First-principles data

- trigonal AgCdLaP2 [P3m1, No. 156], neutral antisite Cd on the P sublattice (Cd_P) (next to 1 Ag, 3 Cd and 3 La), 30-atom supercell, referenced to the pure elements: BLYP+D3 defect formation energy 2.52 eV
- orthorhombic CoGe4La2Pt [Amm2, No. 38], (010)-oriented surface, 4.3 Å thick: r2SCAN work function 3.31 eV